Computed values

compound & system & functional & remark & result \\
\hline
gaseous Zn(SiH2Cl)Cl & - & ωB97X-D3(BJ) & - & dipole moment 1.93 D \\
gaseous Mo(OSi(CH3)(OSiH3)2)Cl4 & - & ωB97X-D3(BJ) & - & dipole moment 4.29 D \\
gaseous BiH2(iBu) & - & PBE0-D3(BJ) & - & dipole moment 1.23 D; HOMO energy -6.87 eV; calculated HOMO-LUMO gap 6.41 eV; zero-point energy 351.7 kJ/mol; standard entropy at 298 K 383 J/(mol K); harmonic wavenumber of the strongest infrared band 1814 cm-1 \\
isolated Fe⁰–La⁰ atom pair & lowest state found, a positive value means La is the positive end of the dipole & scalar-relativistic r²SCAN & - & dipole moment (0.7 Å apart) -1.02 D; dipole moment (0.8 Å apart) -1.27 D; dipole moment (0.9 Å apart) -0.34 D; dipole moment (1 Å apart) 1.06 D; dipole moment (1.1 Å apart) 2.44 D; dipole moment (1.2 Å apart) 3.33 D \\
gaseous In(iPr)2 & name: diisopropylindium & ωB97M-V without VV10//ωB97X-D3(BJ) & - & dipole moment 0.11 D \\
gaseous [CH3][N]1[SiH]2[N]([CH3])[C]12[CH3] & - & PBE0-D3(BJ) & - & dipole moment 4.51 D; HOMO energy -5.23 eV; calculated HOMO-LUMO gap 4.81 eV; zero-point energy 365.8 kJ/mol; standard entropy at 298 K 404 J/(mol K) \\
isolated S⁰–Tc⁰ atom pair & lowest state found, a positive value means Tc is the positive end of the dipole & scalar-relativistic r²SCAN & - & dipole moment (0.6 Å apart) 0.02 D; dipole moment (0.7 Å apart) 3.70 D; dipole moment (0.8 Å apart) 1.46 D; dipole moment (0.9 Å apart) 2.79 D; dipole moment (1 Å apart) 1.81 D; dipole moment (1.1 Å apart) 1.05 D \\
gaseous RuBr2 & - & PBE0-D3(BJ) & spin-orbit coupling is treated only roughly & dipole moment 0.00 D; HOMO energy -7.87 eV; calculated HOMO-LUMO gap 3.74 eV; zero-point energy 3.8 kJ/mol; standard entropy at 298 K 312 J/(mol K); harmonic wavenumber of the strongest infrared band 326 cm-1 \\
gaseous YCl3(OMe2) & - & PBE0-D3(BJ) & - & dipole moment 6.02 D; HOMO energy -8.54 eV; calculated HOMO-LUMO gap 7.63 eV; zero-point energy 223.0 kJ/mol; standard entropy at 298 K 466 J/(mol K); harmonic wavenumber of the strongest infrared band 363 cm-1 \\
isolated C⁰–Zr⁰ atom pair & lowest state found, a positive value means Zr is the positive end of the dipole & scalar-relativistic r²SCAN & - & dipole moment (0.9 Å apart) 2.74 D; dipole moment (1 Å apart) 3.27 D; dipole moment (1.1 Å apart) 3.09 D; dipole moment (1.2 Å apart) 4.16 D; dipole moment (1.3 Å apart) 4.97 D; dipole moment (1.4 Å apart) 5.77 D \\
gaseous Rh((CH3)3CNH)(CO)2 & - & ωB97X-D3(BJ) & - & dipole moment 1.44 D \\
gaseous Ga(NH2)3 & - & PBE0-D3(BJ) & - & dipole moment 0.63 D; HOMO energy -6.88 eV; calculated HOMO-LUMO gap 6.26 eV; zero-point energy 199.6 kJ/mol; standard entropy at 298 K 335 J/(mol K); harmonic wavenumber of the strongest infrared band 316 cm-1 \\
gaseous TaCl2Br2 & name: dibromodichlorotantalum & ωB97M-V without VV10//ωB97X-D3(BJ) & - & dipole moment 0.14 D \\
an isolated pair of neutral Fe and I atoms & lowest electronic state found, positive if the I end is positive & scalar-relativistic r²SCAN & - & dipole moment (2.2 Å apart) -3.40 D \\
gaseous Sn(SiH3)Cl & - & ωB97X-D3(BJ) & - & dipole moment 2.70 D \\
gaseous AlMe3(CO) & - & PBE0-D3(BJ) & - & dipole moment 1.69 D; HOMO energy -7.35 eV; calculated HOMO-LUMO gap 5.44 eV; zero-point energy 297.9 kJ/mol; standard entropy at 298 K 412 J/(mol K); harmonic wavenumber of the strongest infrared band 2260 cm-1 \\